Computed values

compound & symmetry & system & theory & remark & p-orbital spin population in the atom's PAW sphere [electrons] \\
\hline
α-quartz silicon(IV) oxide & - & pair made of fluorine on the oxygen site and the hydrogen interstitial, charge +1, spin 1/2, about C1 symmetry, nucleus: O with 2 Si at 1.59 to 1.64 Å, 2.34 Å from the atom with the most spin & hybrid DFT (HSE06) & this charge is never the stable one & 0.046 \\
monoclinic hafnium(IV) oxide & P2$_{1}$/c, no. 14 & silicon on the hafnium site, charge +1, spin 1/2, about C1 symmetry, nucleus: O with 3 Hf at 2.04 to 2.14 Å, 2.71 Å from the atom with the most spin & hybrid DFT (HSE06) & - & 0.026 \\
sapphire (aluminum(III) oxide) & - & phosphorus on the oxygen site, charge 0, spin 1/2, about C2 symmetry, nucleus: O with 4 Al at 1.86 to 2.03 Å, 2.73 Å from the atom with the most spin, mean of 2 alike & hybrid DFT (HSE06) & - & 0.017 \\
beta-Si3N4 & P63/m & C on Si's site next to a vacancy of Si, charge 0, spin 1, about C1 symmetry, nucleus: N with 1 N at 1.37 Å and 2 Si at 1.84 to 1.85 Å, 3.71 Å from the atom with the most spin & hybrid DFT (HSE06) & the ground state is unsure & 0.275 \\
beta-gallium sesquioxide & - & phosphorus on the oxygen site, charge +2, spin 1/2, on the O site with 3 Ga at a mean 1.91 Å, about C1 symmetry, nucleus: O with 3 Ga at 1.82 to 1.92 Å, 3.07 Å from the atom with the most spin & hybrid DFT (HSE06) & this charge is never the stable one & 0.024 \\